DFT results

Formula	Space group	Functional	Remark	ΔEf [eV/atom]
AsSb₃Se₃Te₃	R3m, No. 160	optB88-vdW	doubtful: it includes the strain energy of another functional's geometry	-0.12
AlCo₂Mo	P4/mmm, No. 123	BLYP	doubtful: it includes the strain energy of another functional's geometry	-0.25
Nb₂PbLi₂O₇	I4/mmm, No. 139	LDA	-	-2.71
Zr₃C₂	P6₃/mmc, No. 194	vdW-DF-cx	doubtful: it includes the strain energy of another functional's geometry	-0.80